Computed values

r2SCAN run on β-trisilicon tetranitride, Se dopant on a N site, charge state +1, at the N site coordinated by 3 Si at 1.73–1.74 Å finished: Bader partial charge q on one silicon atom lying 3.1 Å from the defect center = 3.08 e, average Bader charge of 2 Si atoms 3.3 Å from the defect center = 3.08 e, average Bader charge of 2 N atoms 3.4 Å from the defect center = -2.31 e, Bader partial charge q on one nitrogen atom lying 4.4 Å from the defect center = -2.32 e, Bader partial charge q on one silicon atom lying 4.6 Å from the defect center = 3.08 e, average Bader charge of 2 Si atoms 5.2 Å from the defect center = 3.08 e
r2SCAN on r2SCAN+rVV10 geometries run on clean RuAl(110) surface, Si atom (in H4NSi3; bonded to 2 H and N, and to Ru of the surface) of reacted trisilylamine (split into H4NSi3 (on Al and Ru) and 5 × H (on Ru)), adsorbed at a surface density of 1.00 × 10¹⁴ per cm² (remark: other products may be lower) finished: Bader charge on Si in the ground state = 2.19 e, final-state partial charge on Si from Bader analysis, including the charge of the core hole = 1.42 e, increase in the adsorbate's Bader electron population with the core hole (an overestimate of the charge transfer) = 1.16
r2SCAN on r2SCAN+rVV10 geometries run on bare (001) surface of C54-TiSi2, surface Si atom (bonded to Si and 4 Ti, and to Si of the adsorbate; 0.2 Å above the adsorbate-free surface's top heavy atom) beside intact adsorbed SiH2(NEt2)2, adsorbed at a surface density of 0.64 × 10¹⁴ per cm² (remark: the thin slab distorts; the surface is metastable, as it has a lower form; partly dissociated, with a bond stretched by over 18%) finished: Bader charge on Si in the ground state = -0.47 e, final-state partial charge on Si from Bader analysis, including the charge of the core hole = -1.21 e
r2SCAN on r2SCAN+rVV10 geometries run on Si(100)-(2×1), with one Cl on each dimer atom, surface Si atom (bonded to 3 Si, and to F of the adsorbate; 3.2 Å below the adsorbate-free surface's top heavy atom) beside reacted NF3 (split into N (on Si) and 3 × F (on Si)), coverage 0.85 per nm² (remark: other products may be lower) finished: Bader charge on Si in the ground state = 0.70 e, final-state partial charge on Si from Bader analysis, including the charge of the core hole = -0.37 e
r2SCAN on r2SCAN+rVV10 geometries run on bare (111)-oriented copper surface, Si atom (bonded to 2 H, and to 3 Cu of the surface) of intact adsorbed Si3H8, adsorbed at a surface density of 1.14 × 10¹⁴ per cm² (remark: partly dissociated, with a bond stretched by over 18%) finished: Bader charge on Si in the ground state = 1.25 e, final-state partial charge on Si from Bader analysis, including the charge of the core hole = 0.23 e, increase in the adsorbate's Bader electron population with the core hole (an overestimate of the charge transfer) = 1.27
r2SCAN run on α-quartz SiO2 in P3221, interstitial N, charge -1 finished: Bader partial charge q on one silicon atom lying 5.5 Å from the defect center = 3.22 e
r2SCAN run on germanium, H interstitial defect complexed with substitutional Si, at the measured lattice, charge -1, atom: Si with 1 H at 1.57 Å and 4 Ge at 2.39 to 2.66 Å, part of the defect finished: ground-state Bader charge of Si = 0.92 e
r2SCAN on r2SCAN+rVV10 geometries run on bare CoSi2(111), ending in a Si-Co-Si trilayer, surface Si atom (bonded to 3 Co and 3 Si, and to Si of the adsorbate; level with the adsorbate-free surface's top heavy atom; one of 2 alike) beside reacted SiH2I2 (split into SiH2 (on Co and Si) and 2 × I (on Co and Si)), coverage 0.91 per nm² (remark: other products may be lower) finished: Bader charge on Si in the ground state = 0.52 e, final-state partial charge on Si from Bader analysis, including the charge of the core hole = -0.47 e
r2SCAN run on Si atom inserted into amorphous Ta36Si14N50, atom relaxed after insertion at the largest voids, unweighted mean over sites (remark: a learned potential made the glass) finished: q_Bader(Si) at the lowest-barrier saddle point = 1.51 e, volume enclosed by the zero-flux surfaces around Si at the lowest-barrier hop's saddle point = 11.0 Å^3, magnetic moment of Si at the saddle point of the lowest-barrier hop = 0.0 μB, shortest interatomic distance to Si at the saddle point of the minimum-barrier jump = 1.73 Å
r2SCAN on r2SCAN+rVV10 geometries run on clean amorphous InGaZnO4, Si atom (bonded to 3 H and N, and to O of the surface) of intact adsorbed SiH3(NMe2), adsorbed at a surface density of 0.86 × 10¹⁴ per cm² (remark: one small patch, and a learned potential made the glass; at best metastable, as a reacted form is lower) finished: Bader charge on Si in the ground state = 2.83 e, final-state partial charge on Si from Bader analysis, including the charge of the core hole = 2.15 e, increase in the adsorbate's Bader electron population with the core hole (an overestimate of the charge transfer) = 0.38
r2SCAN on r2SCAN+rVV10 geometries run on bare (110)-oriented tungsten surface, Si atom (in SiH2; bonded to 2 H, and to 3 W of the surface) of the adsorbed product of the step SiH4 → SiH3* + H*, adsorbed at a surface density of 0.88 × 10¹⁴ per cm² (remark: the product may have lower forms) finished: Bader charge on Si in the ground state = 1.21 e, final-state partial charge on Si from Bader analysis, including the charge of the core hole = 0.19 e, increase in the adsorbate's Bader electron population with the core hole (an overestimate of the charge transfer) = 1.40
r2SCAN run on 4H-carborundum, native Si interstitial, 4H polytype, charge 0, on the Si site with 4 C at 1.89 to 1.90 Å, atom: Si with 4 C at 1.88 to 1.95 Å and 1 Si at 2.40 Å, bonded to the defect's own Si finished: ground-state Bader charge of Si = 2.70 e, Si Bader charge variation ΔQ with respect to the perfect lattice = -0.04 e
r2SCAN run on sapphire (aluminium oxide), Si dopant on an Al site, charge -1, atom: Si with 3 O at 1.72 Å, part of the defect finished: ground-state Bader charge of Si = 1.75 e
r2SCAN on r2SCAN+rVV10 geometries run on pristine NiSi(010) in the Pnma setting with b as the smallest lattice parameter, Si atom (in SiH3; bonded to 3 H, and to 2 Ni and Si of the surface) of reacted SiH3Cl (split into SiH3 (on Ni and Si) and Cl (on Si)), adsorbed at a surface density of 0.89 × 10¹⁴ per cm² (remark: the thin slab distorts; the surface is metastable, as it has a lower form; other products may be lower) finished: Bader charge on Si in the ground state = 1.63 e, final-state partial charge on Si from Bader analysis, including the charge of the core hole = 0.40 e, increase in the adsorbate's Bader electron population with the core hole (an overestimate of the charge transfer) = 1.21
r2SCAN run on disilicon dinitride oxide in Cmc2_1, No. 36, N vacancy complexed with a F dopant on an O site, charge -2, atom: Si with 1 F at 1.71 Å, 2 N at 1.89 to 1.91 Å and 2 Si at 2.48 to 2.51 Å, 1.1 Å from the defect finished: ground-state Bader charge of Si = 1.86 e, Si Bader charge variation ΔQ with respect to the perfect lattice = -1.27 e
r2SCAN on r2SCAN+rVV10 geometries run on gaseous hexachlorodisilane (Si2Cl6), Si atom (bonded to 3 Cl and Si; one of 2 alike), isolated, in vacuum finished: Bader charge on Si in the ground state = 2.23 e, final-state partial charge on Si from Bader analysis, including the charge of the core hole = 1.39 e